First-principles data

Co2AuSn2 in P3m1, at 3 GPa; PET-OMat-S (machine-learned potential) (remark: without LO-TO splitting); top optical phonon: 250 cm⁻¹
Na2CdSTe in P3m1; PBEsol (remark: without LO-TO splitting); top optical phonon: 252 cm⁻¹